DFT results

* Hf2TiN2 [C2/m]: r2SCAN elongation of the equilibrium shape 1.11, flatness of the equilibrium shape 1, share of the equilibrium shape on its main form of face 32 %, mean surface energy of the equilibrium shape 1.917 J/m², formation energy of a 5 nm particle -1.393 eV per atom, sphericity of the equilibrium shape 0.85